Formula & Symmetry & Theory & Result \\
\hline
ordered Mg₀.₂Zn₀.₈Te & I4̄m2 & MS-PBEl & formation energy from the elements -0.53 eV/atom \\
BeCu₂SnTe₄ & I4̄ & r2SCAN meta-GGA & unit-cell parameter a 6.022 Å; length of lattice vector c 11.94 Å; mass density 5.869 g/cm^3; mean nearest-neighbour (NN) spacing 2.538 Å; average distance from Cu to its 4 nearest neighbors 2.579 Å \\
ordered Ta₂.₅Nb₁.₅Pt & Amm2 & r2SCAN meta-GGA & average distance from Nb to its 14 nearest neighbors 3.030 Å \\
ordered CsNa₀.₅Li₀.₅Te₀.₅Se₀.₅ & I2₁2₁2₁ & r2SCAN+D3(BJ) & average ε_∞ 3.966; n_∞ (orientational average) 1.992 \\